Compound; System; Functional; Remark; Transition level above valence band of Si0.25Ge0.75 (+1/0) [eV]
interstitial H near the interface of SiO2 on relaxed Si0.25Ge0.75(001); 1.0 Å from interface 2 on the a-SiO2 side, q = +1: 1 Ge + 1 Si neighbours, q = -1: 1 Si neighbours; HISS; "one site in one model; a metastable level in HSE06; the same calculation in HSE06 missed its lab check"; 0.76